DFT results

AuCu₄Pd₅Ni₂ (No. 51)
functional: r²SCAN
ΔHf: -0.08 eV per atom

Ru₃SrSb₃ (No. 176)
functional: r²SCAN
mean atomic volume: 23.5 Å³ per atom

SiB₂CS₂ (No. 156)
functional: r²SCAN+rVV10
modulus of rigidity (G): 58 GPa
Young's modulus of elasticity: 137 GPa

Ti2RuCu2 (I4/mmm), (110) surface
functional: LDA
surface energy per unit area: 2.19 J/m²

HgNaKGe (No. 11), (0 0 1) surface plane
functional: r²SCAN+rVV10
surface energy per unit area: 0.40 J/m²

Mn₂YLaAs₂Te₂ (No. 25)
functional: r²SCAN+rVV10
modulus of rigidity (G): 31 GPa
Young's modulus of elasticity: 79 GPa

Mn₂Ti₄C₅As (No. 194)
functional: GGA-PBEsol
net spin moment: 0.00 μ_B/atom

NiSO₃·5H₂O (No. 1)
functional: r²SCAN+rVV10
modulus of rigidity (G): 20 GPa

RuAg₂CO₂F₆ (No. 2)
functional: HSE
calculated smallest direct band-gap energy Eg,dir: 2.35 eV

C42H22O2N6S8 (P-1)
functional: HSE06+D3
calculated smallest direct band-gap energy Eg,dir: 1.39 eV
density ρ: 1.70 g/cm3
energy relative to competing phases: 286 meV/atom

GaSnTaO6 (Pnc2)
functional: r²SCAN+rVV10
net spin moment: 0.00 μ_B/atom

HfSrAs₂ (No. 166)
functional: r²SCAN
modulus of rigidity (G): 51 GPa
Young's modulus of elasticity: 124 GPa

Hf₂GeO₆ (No. 150)
functional: r²SCAN+U
mean atomic volume: 11.3 Å³ per atom

OsFe (No. 187)
functional: r²SCAN
ΔHf: 0.16 eV per atom

AlGaCo (No. 74)
functional: r²SCAN
ΔHf: -0.31 eV per atom

ScPt₂CuO₆ (No. 2)
functional: PET-OMat, harmonic, on a structure that the potential relaxed and DFT didn't
MLIP-predicted lowest ω_opt(Γ) (< 0 if imaginary): 73 cm⁻¹
ω_max(Γ) (MLIP, no LO-TO splitting): 735 cm⁻¹
minimum phonon frequency over cell-doubling q-points with a machine-learned interatomic potential (negative values denote imaginary frequencies): 35 cm⁻¹
most negative phonon frequency (MLIP, 0 if no imaginary modes): 0 cm⁻¹
upper limit of the phonon spectrum predicted by an ML potential: 735 cm⁻¹
average phonon frequency from a machine-learning interatomic potential: 360 cm⁻¹

Ra₂Ge (No. 225), (1 1 1) surface plane
functional: r²SCAN
surface energy per unit area: 0.31 J/m²

MgCo2O3 (Cmmm)
functional: HSE
net spin moment: 0.00 μ_B/atom

Ta₇B₂ (No. 47)
functional: r²SCAN
ΔHf: -0.39 eV per atom

Ni₃Co₃C (No. 164), double counting: fixed, bands: r2scan, kelvin: 600
functional: r²SCAN+DMFT at 600 K with a fixed double counting
magnetic-ion contribution to the states at the poorer edge of the DMFT gap (0 if there is no gap or a wide band sets it): 0.00 %

Y2SbO5 (P1)
functional: r²SCAN+rVV10
mean atomic volume: 13.6 Å³ per atom

SiSCl2 (Pna21)
functional: SCAN
net spin moment: 0.00 μ_B/atom

SiCN₂ (No. 31)
functional: r²SCAN
net spin moment: 0.00 μ_B/atom

Al₄Ni₉Ta₃ (No. 221)
functional: r²SCAN
net spin moment: 0.00 μ_B/atom

TaSr₄P (No. 11)
functional: r²SCAN
ΔHf: -0.47 eV per atom

Au₅La₃Si₂ (No. 123)
functional: r²SCAN
density ρ: 10.20 g/cm3
energy relative to competing phases: 230 meV/atom
cohesion energy: 4.47 eV per atom
DOS at the Fermi level: 0.65 per eV per atom

MoTi₂N₄ (No. 10)
functional: r²SCAN
ΔHf: -1.30 eV per atom

Ru₂CaSe₅ (No. 2)
functional: r²SCAN
net spin moment: 0.00 μ_B/atom

Co7Si (Fm-3m)
functional: r²SCAN
density ρ: 8.46 g/cm3
energy relative to competing phases: 53 meV/atom
cohesion energy: 4.79 eV per atom
DOS at the Fermi level: 0.54 per eV per atom

CuGaO (P4/nmm)
functional: r²SCAN
net spin moment: 0.00 μ_B/atom

Fe₂Mn₂Cd₃Li₅Rb₇Se₁₄ (No. 8)
functional: r²SCAN+rVV10
bulk modulus B0: 28 GPa

Zr₃CeNa₈O₁₂ (No. 5)
functional: HSE
calculated smallest direct band-gap energy Eg,dir: 4.75 eV
density ρ: 4.24 g/cm3
energy relative to competing phases: 5 meV/atom